DFT results

crystal  case  method  Ge–O_LG distance (LG: leaving group) [Å]  imaginary frequency (absolute value) [1/cm]  incipient Ge–F bond length [Å]  ∠(forming bond, bond to LG) [°]
first TS of the aqueous Ge(OH)3-OGe(OH)3 + HF reaction (Ge-O bond breaking, cluster model of GeO2)  4 further explicit waters, etchant at 1 mol/L, associative path; at this point: Ge-F forms  B3LYP-D4/C-PCM  1.767  117  2.478  81